We ran r2SCAN on C on the O site next to Sn on the Hf site in baddeleyite-type HfO₂ (-2 charge state, on the oxygen site with 4 hafnium neighbors between 2.14 and 2.25 Å) (remark: such values missed their lab check) and found that its initial-state O 1s ΔBE referenced to the defect-free host (1 atom, distance to defect center 2.4 Å, algebraic minimum over 2 nonequivalent sites at that distance) is -0.60 eV, its initial-state O 1s core-level shift (CLS, binding-energy scale) from pristine bulk for one atom in the shell 2.4 Å from the defect center, higher in value of the shell's 2 site classes is -0.39 eV, its O 1s XPS binding energy shift from the pristine host (initial-state approximation, one atom 2.5 Å away from the defect center) is -1.06 eV, its O 1s XPS binding energy shift from the pristine host (initial-state approximation, one atom 2.7 Å away from the defect center) is -0.32 eV, its O 1s XPS binding energy shift from the pristine host (initial-state approximation, one atom 2.8 Å away from the defect center) is -0.43 eV and its O 1s XPS binding energy shift from the pristine host (initial-state approximation, one atom 3.1 Å away from the defect center) is -0.25 eV.
When a Zn-site vacancy in InGaZnO₄ [P2/m] (host with row-type Ga–Zn order, defect in charge state q = -2) is calculated with r2SCAN (remark: such values missed their lab check), the O 1s XPS binding energy shift from the pristine host (initial-state approximation, one atom 2.0 Å away from the defect center) is -1.39 eV, the initial-state O 1s core-level shift (CLS) in binding energy vs. pristine bulk, mean over 3 atoms 2.1 Å from the defect centre is -1.44 eV and the O 1s XPS binding energy shift from the pristine host (initial-state approximation, one atom 2.6 Å away from the defect center) is -1.21 eV.
When Si on the Zr site next to the O self-interstitial in baddeleyite (ZrO₂) (q = 0) is calculated with r2SCAN (remark: such values missed their lab check), the O 1s XPS binding energy shift from the pristine host (initial-state approximation, one atom 0.9 Å away from the defect center) is 1.79 eV, the O 1s XPS binding energy shift from the pristine host (initial-state approximation, one atom 1.9 Å away from the defect center) is 0.29 eV, the initial-state O 1s core-level binding energy shift relative to pristine bulk for an atom 2.0 Å from the defect center (3rd highest value among 3 inequivalent site types at that distance) is 0.13 eV, the oxygen 1s initial-state chemical shift in binding energy, referenced to the perfect lattice, for the atom with the 2nd highest value among 3 distinct kinds lying 2.0 Å from the centre of the defect is 0.23 eV, the initial-state ΔE_B(O 1s), defective minus perfect crystal, for a single atom 2.0 Å from the defect centre (highest signed value of 3 site types there) is 2.07 eV and the O 1s XPS binding energy shift from the pristine host (initial-state approximation, one atom 2.6 Å away from the defect center) is 0.44 eV.
We ran r2SCAN on F on the O site in corundum (Al₂O₃) (q = -1) (remark: such values missed their lab check) and found that its O 1s XPS binding energy shift from the pristine host (initial-state approximation, one atom 2.5 Å away from the defect center) is -0.52 eV, its initial-state O 1s core-level binding energy shift relative to pristine bulk for an atom 2.6 Å from the defect center (3rd highest value among 3 inequivalent site types at that distance) is -1.24 eV, its oxygen 1s initial-state chemical shift in binding energy, referenced to the perfect lattice, for the atom with the 2nd highest value among 3 distinct kinds lying 2.6 Å from the centre of the defect is -0.75 eV, its initial-state ΔE_B(O 1s), defective minus perfect crystal, for a single atom 2.6 Å from the defect centre (highest signed value of 3 site types there) is -0.41 eV, its initial-state O 1s ΔBE referenced to the defect-free host (1 atom, distance to defect center 2.7 Å, algebraic minimum over 2 nonequivalent sites at that distance) is -0.29 eV and its oxygen 1s initial-state chemical shift in binding energy, referenced to the perfect lattice and averaged over the 2 atoms in the higher-valued of 2 distinct sets lying 2.7 Å from the centre of the defect is -0.22 eV.
When Sn on the Si site next to the O self-interstitial in low quartz (SiO₂) (q = 0) is calculated with r2SCAN (remark: such values missed their lab check), the O 1s XPS binding energy shift from the pristine host (initial-state approximation, one atom 1.0 Å away from the defect center) is 1.49 eV, the O 1s XPS binding energy shift from the pristine host (initial-state approximation, one atom 1.7 Å away from the defect center) is 1.69 eV, the O 1s XPS binding energy shift from the pristine host (initial-state approximation, one atom 2.3 Å away from the defect center) is -0.09 eV, the O 1s XPS binding energy shift from the pristine host (initial-state approximation, one atom 2.4 Å away from the defect center) is 0.11 eV, the O 1s XPS binding energy shift from the pristine host (initial-state approximation, one atom 2.5 Å away from the defect center) is 0.15 eV and the Si 2p XPS binding energy shift from the pristine host (initial-state approximation, one atom 2.8 Å away from the defect center) is 0.12 eV.
We ran r2SCAN on Si on the Hf site next to Si on the Hf site in HfZrO₄ [Pc] (polar orthorhombic, layer-by-layer Hf/Zr ordering on (001), defect charge 0) (remark: such values missed their lab check) and found that its initial-state O 1s core-level shift (CLS, binding-energy scale) from pristine bulk for one atom in the shell 3.7 Å from the defect center, higher in value of the shell's 2 site classes is 0.05 eV, its O 1s XPS binding energy shift from the pristine host (initial-state approximation, one atom 4.9 Å away from the defect center) is 0.09 eV and its O 1s XPS binding energy shift from the pristine host (initial-state approximation, one atom 5.9 Å away from the defect center) is -0.31 eV.
We ran r2SCAN on a H interstitial in rutile GeO₂ (q = +1) (remark: such values missed their lab check) and found that its O 1s XPS binding energy shift from the pristine host (initial-state approximation, one atom 1.0 Å away from the defect center) is 2.05 eV, its O 1s XPS binding energy shift from the pristine host (initial-state approximation, one atom 1.9 Å away from the defect center) is 0.50 eV, its initial-state O 1s core-level shift (CLS) in binding energy vs. pristine bulk, mean over 2 atoms 2.1 Å from the defect centre is 0.39 eV, its Ge 2p XPS binding energy shift from the pristine host (initial-state approximation, one atom 2.3 Å away from the defect center) is 0.52 eV, its initial-state O 1s core-level shift (CLS) in binding energy vs. pristine bulk, mean over 2 atoms 2.3 Å from the defect centre is 0.37 eV and its initial-state Ge 2p core-level shift (CLS) in binding energy vs. pristine bulk, mean over 2 atoms 2.4 Å from the defect centre is 0.59 eV.
We ran r2SCAN on Hf on In's site next to interstitial O in bixbyite In2O3 [Ia-3] (charge -1, on the In site with 6 O at 2.13 to 2.23 Å) (remark: such values missed their lab check) and found that its O 1s XPS binding energy shift from the pristine host (initial-state approximation, one atom 1.0 Å away from the defect center) is -1.63 eV, its initial-state O 1s core-level binding energy shift relative to pristine bulk for an atom 2.1 Å from the defect center (3rd highest value among 3 inequivalent site types at that distance) is -1.01 eV, its oxygen 1s initial-state chemical shift in binding energy, referenced to the perfect lattice, for the atom with the 2nd highest value among 3 distinct kinds lying 2.1 Å from the centre of the defect is -0.68 eV, its initial-state ΔE_B(O 1s), defective minus perfect crystal, for a single atom 2.1 Å from the defect centre (highest signed value of 3 site types there) is -0.53 eV, its O 1s XPS binding energy shift from the pristine host (initial-state approximation, one atom 2.6 Å away from the defect center) is -0.35 eV and its O 1s XPS binding energy shift from the pristine host (initial-state approximation, one atom 3.0 Å away from the defect center) is -0.36 eV.